Calculated properties

[DFT (r2SCAN)] copper aluminum oxide (CuAlO₂) in I4̄m2: E_form = -2.1 eV atom⁻¹
[DFT (r2SCAN)] yttrium tin selenide (Y₉Sn₄Se₁₀) in Cm: calculated Eg = 0.0 eV
[DFT (r2SCAN)] lead tin tantalum oxide (Pb₄Sn₂Ta₂O₁₃) in C222₁: E_form = -2.1 eV atom⁻¹
[DFT (r2SCAN)] titanium beryllium silicide (Ti₄Be₅Si₃) in P2/m: cell volume per atom = 12 Å3/atom
[DFT (r2SCAN)] Li3NbO4 in I-43m: D_calc = 3.99 g/cm3, decomposition energy (negative if stable) = -35 meV atom⁻¹, cohesive energy (E_coh) = 5.44 eV atom⁻¹
[r2SCAN with the gap of HSE06, with independent particles] SrAg₂SiSe₄ in I222: extinction coefficient k of the film at 248 nm = 1.61, Re(ñ) of the film at 248 nm = 2.71
[DFT (r2SCAN)] Li8TaO6 in P-1: compression modulus = 106 GPa
[DFT (PBEsol)] C40 VSi₂ in P6₄22, (213̄0) slab: specific surface energy = 2.5 J/m^2
[DFT (r2SCAN)] rhombohedral BaBiO₃: E_form = -2.0 eV atom⁻¹
[hybrid DFT (HSE06)] YV(BO₃)₂ in R3̄, temperature: 300 (remark: without scattering by spins): highest principal lattice thermal conductivity at 300 K from the Peierls–Boltzmann equation with the HSE06 hybrid functional = 10.83 W m⁻¹ K⁻¹, average isotopically pure lattice thermal conductivity at 300 K (BTE, HSE06) = 10.49 W m⁻¹ K⁻¹, a-axis lattice thermal conductivity at 300 K (BTE, HSE06) = 10.83 W m⁻¹ K⁻¹, HSE06-BTE κl ∥ b at 300 K = 10.83 W m⁻¹ K⁻¹, HSE06 lattice thermal conductivity κ_lat in the c direction at 300 K from the phonon Boltzmann equation = 9.47 W m⁻¹ K⁻¹
[DFT (r2SCAN)] Hf₂B₂N in R3̄m: cell volume per atom = 11 Å3/atom
[hybrid DFT (HSE06)] CuAl2Si2As5 in C2: calculated minimum direct band gap = 1.43 eV
[r2SCANh] Sm₄Si₂O₇Se₃ in I4₁/amd: low-frequency dielectric constant = 17
[harmonic phonons (r2SCAN+U, with PBEsol+U's Born charges)] calcium iron molybdenum oxide (Ca₂FeMo₃O₁₂) in C2/c: phonon zero-point energy EZP from r2SCAN with a Hubbard U correction = 69.1 meV atom⁻¹, maximum phonon frequency ω_max calculated with r²SCAN+U = 910 cm⁻¹, single-axis r.m.s. atomic displacement √⟨u²⟩ of Fe at T = 0 K (r2SCAN with Hubbard U) = 0.0559 Å, average force constant of iron (r²SCAN+U) = 53 N/m, single-axis r.m.s. atomic displacement √⟨u²⟩ of Fe at T = 298 K (r2SCAN with Hubbard U) = 0.127 Å, phonon band centre of Fe (r2SCAN with a Hubbard U correction) = 110 cm⁻¹
[r2SCAN+rVV10] Bi5Sb3S12 in R3: D_calc = 5.17 g/cm3, decomposition energy (negative if stable) = 111 meV atom⁻¹, cohesive energy (E_coh) = 3.19 eV atom⁻¹
[G₀W₀@r2SCAN] NaN5 in C2/c, gap: G0W0: calculated G0W0 direct quasiparticle gap = 10.03 eV
[r2SCAN+rVV10] silver cadmium indium sulfide (AgCd₂InS₄) in I4̄: E_form = -0.7 eV atom⁻¹
[DFT (r2SCAN)] Co4Ga2O9 in P-3c1: G-modulus = 138 GPa, Young's modulus = 353 GPa
[r2SCAN+rVV10] iridium platinum silver arsenide (IrPt₃Ag₄As) in Amm2: compression modulus = 175 GPa
[Boltzmann equation in r2SCAN+rVV10] magnesium antimonide (MgSb₂) in I4₁22, temperature: 300: average κL at 300 K (BTE, r2SCAN) = 3.47 W m⁻¹ K⁻¹, κ_lat along the lowest-conductivity axis (T = 300 K, BTE, r²SCAN) = 3.08 W m⁻¹ K⁻¹, κL anisotropy (max/min) at 300 K from the r²SCAN phonon BTE = 1.37, mean relative phonon linewidth at 300 K (BTE, r2SCAN) = 1.11 %, ratio of coherence conductivity κc to total lattice thermal conductivity κL at 300 K (BTE with the r2SCAN functional) = 1.46 %
[r2SCAN+rVV10] ordered OsTe₀.₇₅Se₁.₂₅ in R3: G-modulus = 108 GPa, Young's modulus = 264 GPa
[hybrid DFT (HSE06)] beryllium cobalt oxide (BeCo₂O₄) in Fd3̄m, temperature: 300: HSE06 lattice thermal conductivity κ_lat in the c direction at 300 K from the phonon Boltzmann equation = 75.62 W m⁻¹ K⁻¹
[r2SCAN+U] CsNiO2 in Cmce: max. atomic moment = 1.80 Bohr magnetons, magnetic polarization J = 0.00 T, energy gain of the FM state over the most stable alternative spin configuration = -28.8 meV per magnetic atom
[r2SCAN+U] Li₂VO₂F in P6₃/mmc: compression modulus = 118 GPa
[DFT (r2SCAN)] lithium barium tungsten oxide (Li₂BaW₂O₈) in C2/c: E_form = -2.6 eV atom⁻¹
[r2SCAN+rVV10] silver telluride (AgTe₃) in R3̄m, wavelength: 633, thickness: 10: lowest principal plasma energy = 6.14 eV, second-highest principal plasma energy divided by the highest = 0.80, reflectance (633 nm) = 88 %, −Re(ε)/Im(ε) at a wavelength of 633 nm = 2.24, CIELAB lightness = 95, CIELAB red–green component = 0.00
[DFT (r2SCAN)] thallium aluminum telluride (TlAl₃Te₅) in P2₁: G-modulus = 12 GPa, Young's modulus = 30 GPa
[DFT (r2SCAN)] osmium technetium nitride (OsTc₅N₃) in R3m: net spin moment = 0.0 μB/atom
[r2SCAN+rVV10] scandium bismuth telluride (Sc₂BiTe) in P6̄m2, (202̄1) slab: specific surface energy = 1.0 J/m^2
[DFT (r2SCAN)] BaBi₃O₄SeI in C2/m, (100) slab: specific surface energy = 0.2 J/m^2
[hybrid DFT (HSE06)] CaLa₂ZnTi₂O₉ in P2₁/c: electronic contribution to the dielectric constant = 4.70, min ω_opt(Γ) = 65 cm⁻¹, max. Gamma-point phonon frequency (incl. LO/TO splitting) = 759 cm⁻¹
[DFT (r2SCAN)] L12 AgAu₃: E_form = -0.1 eV atom⁻¹